DFT results

At the DFT-PBEsol level, Sr2CdO2Br2 (space group C2/m) (remark: doubtful: two programs disagree under PBEsol) shows a directionally averaged hole effective mass (harmonic mean) of 1.956 m0.
According to mBEEF, WPt2Cu (space group #123) has a heat of formation of -0.3 eV/atom.
At the DFT-PBEsol level, RbZnP (space group P-6m2) shows a directionally averaged hole effective mass (harmonic mean) of 0.240 m0, an isotropic shear modulus μ (Hill approximation) of 26.79 GPa, an E_Hill of 65.53 GPa, an elastic modulus C11 of 111.8 GPa and an elastic modulus C12 of 32.72 GPa.
At the DFT-r2SCAN level, Sn2Ge2STe3 (space group #160) shows a unit-cell parameter a of 4.232 Å, a c of 44.35 Å, a density ρ of 5.775 g/cc and an avg. NN distance rNN of 2.848 Å.
At the DFT-HSE06 level, SnPb3STe3 (space group #25) shows a calculated smallest direct gap of 0.462 eV.
According to DFT (LDA), MgRh2Al (space group #123) has an electronic DOS in a window of about ±0.2 eV centered on the Fermi energy of 0.295 states/eV per atom and a Fermi-surface average of vF of 7.302 10⁵ m/s.
At the BLYP level, CrNiSe2 (space group #162) (remark: not the ground state) shows a magnetic moment of 0.7 μB/atom.
According to DFT-HSE06, Co3Ni (space group #221) (pressure: 1.5 GPa) has a lowest zone-center optical phonon frequency (negative if imaginary) of 194.7 cm⁻¹.
At the DFT (LDA) level, HfNb2WN4 (space group #25) shows a calculated band gap of 0.0 eV.
At the PET-OMat-S (machine-learned potential) level, CaTiIr (space group P4/nmm) shows a mean atomic volume of 22 A^3/atom.
According to PET-MAD-S 1.6 (machine-learned potential), SnSi2Ge (space group #8) has a heat of formation of 0.1 eV/atom.
At the optB86b-vdW level, Sc5SbBi4 (space group Immm) shows an electronic DOS in a window of about ±0.2 eV centered on the Fermi energy of 0.198 states/eV per atom.
According to DFT-PBEsol, Na3NbS2Se2 (space group #42) has a lowest zone-center optical phonon frequency (negative if imaginary) of 61.71 cm⁻¹, a mean clamped-ion dielectric constant of 5.943 and a long-wavelength index of refraction (isotropic average) of 2.438.
According to DFT-PBEsol, Al2Te5 (space group #87) has a lowest zone-center optical phonon frequency (negative if imaginary) of 70.92 cm⁻¹, an average lattice thermal conductivity at 300 K of 2.511 W/m·K, a 300 K lattice thermal conductivity (LTC) transverse to the c axis of 2.261 W/m·K, a lattice thermal conductivity κL along c at 300 K of 3.013 W/m·K and an isotopically pure lattice thermal conductivity κ_pure at 300 K, averaged over x, y and z of 2.558 W/m·K.
At the DFT-r2SCAN level, Sc2NiZn (space group #123) shows a mean atomic volume of 17 A^3/atom.
At the DFT-r2SCAN level, Cs2TiBr5I (space group I4mm) (+1% biaxial strain in the (110) plane) shows a low-frequency dielectric constant of 7.
At the HSE12s level, Cu2HgGeS3Te (space group Cm) shows a mean atomic volume of 22 A^3/atom.
At the DFT-PBEsol level, Au3In2GaO6 (space group #12) shows a bulk elastic modulus of 146 GPa.
According to DFT-PBEsol, Hf2TaIrO8 (space group #35) has a lowest zone-center optical phonon frequency (negative if imaginary) of 55.30 cm⁻¹.
According to DFT-HSE06, VAl (space group #65) (remark: doubtful: it includes the strain energy of another functional's geometry) has a heat of formation of -0.3 eV/atom.
According to DFT-PBEsol, AlB2N3 (space group P-4m2) (+1% biaxial strain in the (001) plane) has a lowest zone-center optical phonon frequency (negative if imaginary) of 195.1 cm⁻¹.
At the SCAN level, CaAgInSi2 (space group #119) shows a calculated band gap of 0.0 eV.
According to DFT-r2SCAN, MnP-type PtGe (space group Pnma) (-1.5% biaxial strain in the (100) plane) has an electronic DOS in a window of about ±0.2 eV centered on the Fermi energy of 0.226 states/eV per atom, an energy relative to the unstrained structure of 4.676 meV per atom and a mean in-plane stress σ∥ (positive = tensile) of -3.231 GPa.
At the DFT-HSE06 level, CoPdNi2 (space group #160) shows a calculated band gap of 0.0 eV.
According to DFT-PBEsol, LaPtGa3 (space group #107) has an electronic DOS in a window of about ±0.2 eV centered on the Fermi energy of 0.454 states/eV per atom, an isotropic shear modulus μ (Hill approximation) of 38.29 GPa, an E_Hill of 101.8 GPa, an elastic modulus C11 of 140.4 GPa, an elastic modulus C12 of 65.60 GPa and an elastic modulus C13 of 84.10 GPa.
At the DFT-r2SCAN level, CaPdAl6 (space group #123) (under biaxial strain of -2.4% in the (001) plane, other dimensions fixed) (remark: without LO-TO splitting) shows a highest phonon wavenumber at q = 0 (without LO–TO splitting) of 429 cm⁻¹.
According to DFT-PBEsol, NiAg2In4 (space group R-3m) has a bulk elastic modulus of 72 GPa.
According to DFT-r2SCAN, MgZn2Sb2 (space group #12) has an electronic DOS in a window of about ±0.4 eV centered on the Fermi energy of 0.129 states/eV per atom.
According to DFT-r2SCAN, In3AlPSb3 (space group #156) has a density ρ of 5.097 g/cc, an avg. NN distance rNN of 2.694 Å, a unit-cell parameter a of 4.432 Å, a c of 14.70 Å and an average nearest-neighbor distance at the 4-coordinate Sb site of 2.774 Å.
According to DFT-r2SCAN, In4GaP2Sb3 (space group #160) ((0001) in-plane biaxial strain of -2%) has a unit-cell parameter a of 4.303 Å, a c of 54.53 Å, a density ρ of 5.447 g/cc, an avg. NN distance rNN of 2.607 Å, a d_min(Sb–first shell) of 2.645 Å and a distance from antimony to the furthest atom in its first coordination sphere of 2.828 Å.
According to DFT-PBEsol, KCdSbCl6 (space group P312) has a mean clamped-ion dielectric constant of 3.283, a long-wavelength index of refraction (isotropic average) of 1.812 and a Δn (ne − no) of -0.186.
According to DFT-PBEsol, BaSr2Ca2Mg (space group I-4m2) has an electronic DOS in a window of about ±0.4 eV centered on the Fermi energy of 1.317 states/eV per atom, an isotropic shear modulus μ (Hill approximation) of 8.03 GPa, an E_Hill of 20.42 GPa, a maximum phonon frequency at Γ (simulation cell) of 180.2 cm⁻¹, an E_mix (ref. BaCa4Mg and BaSr4Mg, both P4/mmm) of 7.636 meV per atom and a νH of 0.272.